Computed values

The (Mg_Si + V_C) complex in 4H-SiC in P6_3mc, no. 186 (4H polytype, charge -1, spin 1/2, on the hexagonal site of C and the quasi-cubic site of Si, about Cs symmetry, nucleus: C with 4 Si at 1.88 to 1.91 Å, 1.88 Å from the atom with the most spin) was studied in PBEsol on HSE06 geometries, where its isotropic ¹³C hyperfine coupling a equals 11.8 MHz, its axial ¹³C hyperfine coupling b (A∥ = a + 2b) equals 4.45 MHz and its net spin on the atom (in its Voronoi cell) equals 0.048 electrons.